Computed values

Crystal & Case & Method & Remark & Lowest unoccupied level of the slab (after the step, with any gaseous product gone, relative to vacuum) [eV] \\
\hline
Si(111) slab whose topmost Si atoms each carry one H & reaction Si-H* + AlCl3 → Si-AlCl2* + HCl (ligand exchange on a hydrogen-ended surface), 1.15 nm² cell & r2SCAN+rVV10 & its k-points omit Γ, so the gap may be too wide & -4.02 \\